formula  case  functional  remark  energy cost of deforming the surface to its adsorbed geometry [eV]  energy cost of distorting the adsorbate from its free geometry to its adsorbed geometry [eV]  interaction energy of the strained adsorbate and surface in the distortion/interaction analysis [eV]  non-local van der Waals contribution to the adsorption energy [eV]
SiH₃(NiPr₂) adsorbed on aminated monoclinic HfO₂ (001) with surface densities of 3.8 bridging NH₂ and 3.8 bridging OH per nm²  molecularly adsorbed at 0.95 per nm²  r2SCAN+rVV10  the surface is metastable, as it has a lower form  0.03  0.02  -0.77  -0.48
SiHMe3 adsorbed on fluorinated bixbyite In2O3(111), with 3.4 bridging F per nm²  molecularly adsorbed at 0.56 per nm²  r2SCAN+rVV10  at best metastable, as a reacted form is lower in r2SCAN+rVV10  0.06  0.06  -1.00  -0.36